Calculated properties

## calcite-type manganese(II) carbonate, neutral vacancy on the manganese sublattice, 40 atoms per supercell
r²SCAN+rVV10 results
net μ_spin per cell: 3 μ_B
largest on-site spin moment: 4.572 μ_B

## AuLaN [P4/nmm]
PET-OMat-S (machine-learned potential) results
formation energy from the elements: -0.93 eV atom⁻¹

## Ag2Pd3Y3(10-11) slab [P63/mcm], film thickness 8.8 Å
r2SCAN results
surface energy γ: 1.27 J/m^2

## CuAg2SbS4 [I-42m], chlorine-on-sulfur substitution, 1 out of 16
r2SCAN results
ΔE_sub: -0.73 eV

## Sn5Ge3Si4 [P1], neutral Ge vacancy (next to 1 Ge, 2 Si and 1 Sn), 24-atom cell
HSE06 results
computed highest occupied to lowest unoccupied eigenvalue gap: 0.000 eV

## Al2PAs(100) slab [Pca21], film thickness 10.2 Å
LDA results
remark: doubtful: it includes the strain energy of another functional's geometry
surface energy γ: 0.77 J/m^2

## Al3In3P4As2 [P3m1], neutral vacancy on the indium sublattice (site 1 of 3), 36-atom cell, μi = μi(pure element)
SevenNet-l3i5 (machine-learned potential) results
formation energy: 2.94 eV

## Ti2Hf5C7 [P-1], oxygen-on-carbon substitution (site 2 of 4), 1 out of 14
HSE06 results
ΔE_sub: -4.36 eV

## Al4Ti2Hf [I4/mmm], lead-on-aluminum substitution, 1 out of 16
LDA results
DOS within ~0.4 eV of EF: 0.722 states/eV per atom

## CoPtF6 [P-31c]
HSE06 results
formation energy from the elements: -1.88 eV atom⁻¹

## magnesium orthosilicate (Mg2SiO4) [Fd-3m], arsenic-on-oxygen substitution, 1 out of 16
r²SCAN+D4 results
net μ_spin per cell: 1 μ_B
largest on-site spin moment: 0.340 μ_B

## Al2In3AsSb4(100) slab [I-4m2], film thickness 4.5 Å
HSE06 results
computed lowest direct band-gap energy E_dir: 1.211 eV

## LiScI4 [C2/m], sheet, 1 layer
PET-MAD-S 1.6+D3(BJ) (machine-learned potential) results
cleavage energy Ecl: 0.19 J/m^2

## dicopper tin trisulfide (Cu2SnS3) [Imm2], (010) surface, film thickness 5.7 Å
PBEsol results
surface energy γ: 0.39 J/m^2

## L21 GaPd2Sc(110) slab, film thickness 20.0 Å
r2SCAN results
surface energy γ: 1.27 J/m^2

## AlCuAg2Sc4(11-20) slab [R-3m], film thickness 7.1 Å
PBEsol results
DOS within ~0.2 eV of EF: 1.024 states/eV per atom